Calculated properties

crystal; symmetry; case; functional; min. In-P distance at max. stress (neighbors defined at zero strain) [Å]; max. In-P interatomic distance at max. stress (zero-strain neighbor list) [Å]; min. Mg-P distance at max. stress (neighbors defined at zero strain) [Å]; max. Mg-P interatomic distance at max. stress (zero-strain neighbor list) [Å]
InP; F-43m; ordered substitutional alloy with Mg occupying 1/8 of the In sites, neutral In7MgP8 cell of symmetry F-43m, in tension along [111], other stresses relaxed; DFT (r2SCAN); 2.57; 3.00; 2.58; 2.81